Calculated properties

r2SCAN+rVV10//rev-vdW-DF2 predicts that the reaction Ti(cyclo[CCHCHCHCH])* → Ti* + cyclo[CCHCHCHCH]* on Si-terminated C49-TiSi2(021) (axes a < c < b) (remark: this method puts whole depositions too far uphill) has an energy change of the surface reaction, each species adsorbed on its own of 1.44 eV. RPBE//rev-vdW-DF2 predicts that the reaction Ru(C6H6)(chd)* + O* → Ru(cyclo[CCHCHCHCHCH])(chd)* + OH* on Ru(10-15) (chd: 1,3-cyclohexadiene) (remark: this method puts whole depositions too far uphill) has an energy change of the surface reaction, each species adsorbed on its own of -1.57 eV. rev-vdW-DF2 predicts that the reaction Rh(C2H4)2(acac)* + H* → Rh(C2H4)2* + Hacac* on Rh(211) (Hacac: acetylacetone (enol), acac: acetylacetonate) (remark: this method puts whole depositions too far uphill; a pose with a barely broken bond is lower) has an energy change of the surface reaction, each species adsorbed on its own of -1.16 eV. RPBE//rev-vdW-DF2 gives Al–Br bond cleavage (Al(CH3CH(CH2)CH3)2Br* → Al(CH3CH(CH2)CH3)2* + Br*) on the Al termination of γ-TiAl(110) (remark: this method puts whole depositions too far uphill) an energy change of the surface reaction, each species adsorbed on its own of -0.01 eV. r2SCAN+rVV10//rev-vdW-DF2 gives the reaction CCNC* → C2* + CN* on Al/Co-terminated CoAl(110) (remark: not checked against measurements; the program warned about an electronic state; the slab's lower magnetic state isn't used) an energy change of the surface reaction, each species adsorbed on its own of -0.61 eV. RPBE//rev-vdW-DF2 gives dissociation of adsorbed cyclo[CCHCHCHCHCH] into cyclo[CCCHCHCHCH]* and H* on Mo(321) (remark: not checked against measurements) an energy change of the surface reaction, each species adsorbed on its own of -0.59 eV. r2SCAN+rVV10//rev-vdW-DF2 gives the reaction TiI* → Ti* + I* on Si-terminated TiSi(210) (axes b < c < a) (remark: this method puts whole depositions too far uphill) an energy change of the surface reaction, each species adsorbed on its own of 1.16 eV. RPBE//rev-vdW-DF2 predicts that the surface step W(OH)F4* + H* → WF4* + H2O* on the (110) face of tungsten (remark: this method puts whole depositions too far uphill) has an energy change of the surface reaction, each species adsorbed on its own of 0.61 eV. optB88-vdW//rev-vdW-DF2 gives surface decomposition of Co(CO)* to Co* + CO* on the mixed Co/Si termination of CoSi(100) (remark: this method puts whole depositions too far uphill) an energy change of the surface reaction, each species adsorbed on its own of 0.06 eV. r2SCAN+rVV10//rev-vdW-DF2 predicts that dissociation of adsorbed CHCHNH2 into CHCHNH* and H* on Si-terminated NiSi2(111) (remark: not checked against measurements) has an energy change of the surface reaction, each species adsorbed on its own of -0.54 eV. rev-vdW-DF2 predicts that the surface reaction AlI_ad → Al_ad + I_ad on the Al termination of Al3Ta(110) (remark: this method puts whole depositions too far uphill; the surface itself rearranges) has an energy change of the surface reaction, each species adsorbed on its own of -0.32 eV. optB88-vdW//rev-vdW-DF2 gives the decomposition SiH2N(CH3)2* → SiHN(CH3)2* + H* over Ni-terminated δ-Ni2Si(100), indexed with b < a < c (remark: not checked against measurements) an energy change of the surface reaction, each species adsorbed on its own of 0.25 eV.